{"compound": "Mg₄ZrAu₅", "space_group": "#123", "method": "DFT-r2SCAN", "volume-normalised absorption cross-section of a small spherical particle in water over 400–700 nm [μm²/μm³]": 16, "volume-normalised absorption cross-section of a small spherical particle in water over 700–1350 nm [μm²/μm³]": 3.0}
{"compound": "NiAlGe", "space_group": "#129", "method": "DFT-r2SCAN", "volume-normalised absorption cross-section of a small spherical particle in water over 400–700 nm [μm²/μm³]": 12, "volume-normalised absorption cross-section of a small spherical particle in water over 700–1350 nm [μm²/μm³]": 7.8}
{"compound": "La₃Al₂Si₂", "space_group": "#12", "method": "DFT-r2SCAN", "volume-normalised absorption cross-section of a small spherical particle in water over 400–700 nm [μm²/μm³]": 14, "volume-normalised absorption cross-section of a small spherical particle in water over 700–1350 nm [μm²/μm³]": 5.5}
{"compound": "IrZn", "space_group": "#187", "method": "DFT-r2SCAN", "volume-normalised absorption cross-section of a small spherical particle in water over 400–700 nm [μm²/μm³]": 14, "volume-normalised absorption cross-section of a small spherical particle in water over 700–1350 nm [μm²/μm³]": 7.0}
{"compound": "YZnGe", "space_group": "#194", "method": "DFT-r2SCAN", "volume-normalised absorption cross-section of a small spherical particle in water over 400–700 nm [μm²/μm³]": 13, "volume-normalised absorption cross-section of a small spherical particle in water over 700–1350 nm [μm²/μm³]": 3.4}
{"compound": "SrPdZn2", "space_group": "R-3m", "method": "DFT-r2SCAN", "volume-normalised absorption cross-section of a small spherical particle in water over 400–700 nm [μm²/μm³]": 36, "volume-normalised absorption cross-section of a small spherical particle in water over 700–1350 nm [μm²/μm³]": 4.2}
{"compound": "ScIrGa₅", "space_group": "#123", "method": "DFT-r2SCAN", "volume-normalised absorption cross-section of a small spherical particle in water over 400–700 nm [μm²/μm³]": 15, "volume-normalised absorption cross-section of a small spherical particle in water over 700–1350 nm [μm²/μm³]": 5.4}
{"compound": "CaLaAg₂", "space_group": "#225", "method": "DFT-r2SCAN", "volume-normalised absorption cross-section of a small spherical particle in water over 400–700 nm [μm²/μm³]": 31, "volume-normalised absorption cross-section of a small spherical particle in water over 700–1350 nm [μm²/μm³]": 10}
{"compound": "Y4CAsS2", "space_group": "I4/mmm", "method": "DFT-r2SCAN", "volume-normalised absorption cross-section of a small spherical particle in water over 400–700 nm [μm²/μm³]": 15, "volume-normalised absorption cross-section of a small spherical particle in water over 700–1350 nm [μm²/μm³]": 11}
{"compound": "Rh₅Sn", "space_group": "#12", "method": "DFT-r2SCAN", "volume-normalised absorption cross-section of a small spherical particle in water over 400–700 nm [μm²/μm³]": 11, "volume-normalised absorption cross-section of a small spherical particle in water over 700–1350 nm [μm²/μm³]": 2.5}
{"compound": "Ti2InC", "space_group": "R3m", "method": "DFT-r2SCAN", "volume-normalised absorption cross-section of a small spherical particle in water over 400–700 nm [μm²/μm³]": 13, "volume-normalised absorption cross-section of a small spherical particle in water over 700–1350 nm [μm²/μm³]": 5.8}
{"compound": "Ti₂Mo₃Si₄", "space_group": "#14", "method": "DFT-r2SCAN", "volume-normalised absorption cross-section of a small spherical particle in water over 400–700 nm [μm²/μm³]": 15, "volume-normalised absorption cross-section of a small spherical particle in water over 700–1350 nm [μm²/μm³]": 5.6}
{"compound": "Nb₃Rh₃Pd₂", "space_group": "#71", "method": "DFT-r2SCAN", "volume-normalised absorption cross-section of a small spherical particle in water over 400–700 nm [μm²/μm³]": 8.4, "volume-normalised absorption cross-section of a small spherical particle in water over 700–1350 nm [μm²/μm³]": 3.7}
{"compound": "VMoSi", "space_group": "#189", "method": "DFT-r2SCAN", "volume-normalised absorption cross-section of a small spherical particle in water over 400–700 nm [μm²/μm³]": 11, "volume-normalised absorption cross-section of a small spherical particle in water over 700–1350 nm [μm²/μm³]": 3.1}
{"compound": "SrLaTeSe", "space_group": "R3m", "method": "r2SCAN+rVV10", "volume-normalised absorption cross-section of a small spherical particle in water over 400–700 nm [μm²/μm³]": 8.0, "volume-normalised absorption cross-section of a small spherical particle in water over 700–1350 nm [μm²/μm³]": 23}
{"compound": "Nb₂Pd₃Cu", "space_group": "#123", "method": "DFT-r2SCAN", "volume-normalised absorption cross-section of a small spherical particle in water over 400–700 nm [μm²/μm³]": 14, "volume-normalised absorption cross-section of a small spherical particle in water over 700–1350 nm [μm²/μm³]": 3.6}
{"compound": "Sr₈Ag₃Au₂", "space_group": "#65", "method": "DFT-r2SCAN", "volume-normalised absorption cross-section of a small spherical particle in water over 400–700 nm [μm²/μm³]": 56, "volume-normalised absorption cross-section of a small spherical particle in water over 700–1350 nm [μm²/μm³]": 6.8}
{"compound": "Mg4Zn3Ga", "space_group": "R-3m", "method": "DFT-r2SCAN", "volume-normalised absorption cross-section of a small spherical particle in water over 400–700 nm [μm²/μm³]": 9.5, "volume-normalised absorption cross-section of a small spherical particle in water over 700–1350 nm [μm²/μm³]": 0.84}
{"compound": "Au₆Zn₈In", "space_group": "#148", "method": "DFT-r2SCAN", "volume-normalised absorption cross-section of a small spherical particle in water over 400–700 nm [μm²/μm³]": 15, "volume-normalised absorption cross-section of a small spherical particle in water over 700–1350 nm [μm²/μm³]": 4.5}
{"compound": "As", "space_group": "P-3m1", "method": "r2SCAN+rVV10", "volume-normalised absorption cross-section of a small spherical particle in water over 400–700 nm [μm²/μm³]": 4.0, "volume-normalised absorption cross-section of a small spherical particle in water over 700–1350 nm [μm²/μm³]": 0.61}
{"compound": "Ca2CoAl4Ge2", "space_group": "I4/mmm", "method": "DFT-r2SCAN", "volume-normalised absorption cross-section of a small spherical particle in water over 400–700 nm [μm²/μm³]": 12, "volume-normalised absorption cross-section of a small spherical particle in water over 700–1350 nm [μm²/μm³]": 5.1}
{"compound": "Pd₂AuIn₂", "space_group": "#36", "method": "DFT-r2SCAN", "volume-normalised absorption cross-section of a small spherical particle in water over 400–700 nm [μm²/μm³]": 22, "volume-normalised absorption cross-section of a small spherical particle in water over 700–1350 nm [μm²/μm³]": 4.5}
{"compound": "SrRhAl4", "space_group": "Pmma", "method": "DFT-r2SCAN", "volume-normalised absorption cross-section of a small spherical particle in water over 400–700 nm [μm²/μm³]": 12, "volume-normalised absorption cross-section of a small spherical particle in water over 700–1350 nm [μm²/μm³]": 5.3}
{"compound": "CaSc₃Ag₄", "space_group": "#123", "method": "DFT-r2SCAN", "volume-normalised absorption cross-section of a small spherical particle in water over 400–700 nm [μm²/μm³]": 32, "volume-normalised absorption cross-section of a small spherical particle in water over 700–1350 nm [μm²/μm³]": 10}